DFT results

Compound	Symmetry	System	Functional	Remark	Hole mass (harmonic mean over directions) [m_e]
tetragonal BiFeO3	-	uniaxial strain ∥ [100]: +3%	r²SCAN+rVV10	doubtful	2.561
BaCaNH	P63mc	uniaxial strain ∥ [0001]: +2.4%	r2SCAN meta-GGA	doubtful: two programs disagree under PBEsol	1.864